Calculated properties

r²SCAN+rVV10 run on BaMgTe2 (space group Pnma), (102) surface finished: surface energy = 0.58 J/m²
r2SCAN meta-GGA run on (100)-oriented orthorhombic Ga2 O4 Pb1 surface (space group Ama2, No. 40) finished: surface energy = 0.84 J/m²